Formula	Space group	System	Method	Remark	Result
θ-Al₂O₃	C2/m	gallium–magnesium complex (Ga_Al–Mg_Al), charge +1, spin 1, on the Al site with 4 O at a mean 1.77 Å and the Al site with 6 O at a mean 1.93 Å, about C1 symmetry, nucleus: O with 3 Al at 1.77 to 1.87 Å, 5.03 Å from the atom with the most spin	DD-PBE0 on HSE06 geometries	-	isotropic hyperfine interaction with the oxygen-17 nucleus -5.55 MHz; ¹⁷O anisotropic HFCC A_aniso (A∥ = A_iso + 2A_aniso) -4.28 MHz; ¹⁷O quadrupole coupling constant 4.02 MHz; net spin within the atom's Voronoi cell 0.045 electrons
monoclinic HfO₂	-	barium–copper complex (Ba_Hf–Cuᵢ), charge +1, spin 1, about C1 symmetry, nucleus: O with 2 Hf at 2.01 to 2.05 Å, 1 O at 2.04 Å and 1 Ba at 2.44 Å, 3.82 Å from the atom with the most spin	HSE06	-	isotropic hyperfine interaction with the oxygen-17 nucleus -32.0 MHz; ¹⁷O anisotropic HFCC A_aniso (A∥ = A_iso + 2A_aniso) -37.8 MHz; ¹⁷O quadrupole coupling constant -6.71 MHz; η_EFG 0.36; net spin within the atom's Voronoi cell 0.443 electrons; PAW-sphere s spin population of the atom 0.011 electrons
monoclinic O₂Zr	-	hafnium–lanthanum complex (Hf_Zr–La_Zr), charge 0, spin 1/2, about C1 symmetry, nucleus: O with 1 O at 2.11 Å, 3 Zr at 2.21 to 2.25 Å and 1 Hf at 2.50 Å, 2.11 Å from the atom with the most spin	DD-PBE0 on HSE06 geometries	a lower, rearranged state exists	isotropic hyperfine interaction with the oxygen-17 nucleus -69.8 MHz; ¹⁷O anisotropic HFCC A_aniso (A∥ = A_iso + 2A_aniso) -75.2 MHz; ¹⁷O quadrupole coupling constant -7.36 MHz; net spin within the atom's Voronoi cell 0.466 electrons